[DFT (PBE)] ordered Sn₀.₁Si₀.₄Ge₀.₅ (#119), ε_biax = -1.5% in the (001) plane: volume = 22.9 Å³ per atom